With rSCAN, we obtain for a (001)-oriented surface of MgHf$_2$O$_5$ (magnesium hafnium oxide) in Cmcm, orthorhombic (15.5 Å film) an ionization potential of 5.71 eV.

Calculations on a 2D slab of WTeSe in Pm, monoclinic (1 layer) with r2SCAN+rVV10 (remark: doubtful) yield an ionization potential of 4.94 eV.

Calculations on a 2D slab of PbHgTe$_2$ (lead mercury telluride) in R3m, rhombohedral (3 layers) with PBE+D3(BJ) (remark: doubtful) yield an ionization potential of 4.94 eV.

Calculations on a 2D slab of SnZnSe$_2$ (tin zinc selenide) in R3m, rhombohedral (2 layers) with rev-vdW-DF2 (remark: doubtful) yield an ionization potential of 6.34 eV.

With PBE+D3(BJ), we obtain for a 2D slab of Pb$_3$SnO$_4$ (lead tin oxide) in Pm, monoclinic (1 layer) (remark: doubtful) an ionization potential of 4.96 eV.

With DFT (r2SCAN), we obtain for the IGZO (11$\bar{2}$0) surface in R3m, rhombohedral (8.4 Å film) an ionization potential of 6.23 eV.

Calculations on a (110) film of NaCl (about 8 Å thick, with Ag for the outermost Na) with DFT-PBE yield an ionization potential of 6.61 eV.

Calculations on a (001)-oriented surface of NaSb (sodium antimonide) in P2$_1$/c, monoclinic (11.2 Å film) with DFT-PBE yield an ionization potential of 3.50 eV.

With DFT (r2SCAN), we obtain for a (010)-oriented surface of Sc$_3$InAlN$_5$ (scandium indium aluminum nitride) in Cm, monoclinic (8.9 Å film) an ionization potential of 4.19 eV.

Calculations on the (0001) surface of alpha-quartz SiO2 in P3221 (7.3 Å film) with vdW-DF yield an ionization potential of 8.65 eV. Experiment gives SiO2 (amorphous) an ionisation energy of 9.4 eV.

With revPBE+D3(BJ), we obtain for a 2D slab of PbGeS$_3$ an ionization potential of 5.80 eV.

Calculations on the sodium carbide (110) surface in I4$_1$/acd, tetragonal (11.8 Å film) with DFT (r2SCAN) yield an ionization potential of 5.15 eV.

With DFT (LDA), we obtain for a (11$\bar{2}$0)-oriented surface of NaBiTe$_2$ (sodium bismuth telluride) in R3m, rhombohedral (5.2 Å film) an ionization potential of 5.49 eV.

Calculations on a 2D slab of lead(II) oxide with hybrid DFT (HSE06) yield an ionization potential of 5.25 eV.

With HSE06@PBE, we obtain for the (010) surface of MgCd2Te3 in Imm2 (20.6 Å film) an ionization potential of 5.94 eV.

Calculations on the lithium hydride (110) surface in Fm$\bar{3}$m, cubic (9.8 Å film) with DFT-PBE yield an ionization potential of 4.27 eV.

With DFT-PBE, we obtain for the (100) surface of InGaAs2 in C2 (21.1 Å film) an ionization potential of 4.86 eV.

With DFT (r2SCAN), we obtain for a (100)-oriented surface of BaSrF$_4$ (barium strontium fluoride) in P4/nmm, tetragonal (6.3 Å film) an ionization potential of 6.49 eV.

Calculations on a film with its surfaces parallel to the (110) planes of calcium telluride (about 9 Å thick, with Cd for the outermost Ca) with hybrid DFT (HSE06) yield an ionization potential of 5.82 eV.

With PBE+D3(BJ), we obtain for a 2D slab of PbSnI$_4$ (lead tin iodide) in P2/m, monoclinic (1 layer) an ionization potential of 5.94 eV.

Calculations on the In$_2$GaAsSb$_2$ (010) surface in Imm2, orthorhombic (19.9 Å film) with r2SCAN+rVV10 yield an ionization potential of 4.66 eV.

With revTPSS, we obtain for the cubic CsO$_4$Cl (001) surface (12.1 Å film) an ionization potential of 7.05 eV.

With DFT (LDA), we obtain for a 2D form of triclinic NbSeSBr₂ in P-1 (1-layer slab) an ionization potential of 5.30 eV.

Calculations on the In$_2$AlPSb$_2$ (010) surface in Cm, monoclinic (8.8 Å film) with DFT-PBEsol yield an ionization potential of 4.98 eV.